{"formula": "CePaSe₄", "sg": "#123", "xc": "r2SCAN+rVV10", "site moments (Ce) [μB]": 0.91, "site moments (Pa) [μB]": 0.16}
{"formula": "Mg4CuIn", "sg": "C2/c", "xc": "r2SCAN meta-GGA", "nearest neighbours (Cu–Cu) [Å]": 2.63, "nearest neighbours (Mg–Cu) [Å]": 2.64, "nearest neighbours (Mg–In) [Å]": 2.96}
{"formula": "K₂UO₂Br₄", "sg": "#12", "xc": "r2SCAN+rVV10", "electrons per atom (filled shells, O 2p)": 4.3, "band centre from the valence band top (filled shells, O 2p) [eV]": -2.93, "electrons per atom (filled shells, Br 4p)": 5.4, "band centre from the valence band top (filled shells, Br 4p) [eV]": -1.07}
{"formula": "Ca₄Ni₃Cu", "sg": "#25", "xc": "r2SCAN meta-GGA", "wavelength (dip in reflectance) [nm]": 600, "reflectance (dip in reflectance) [%]": 49}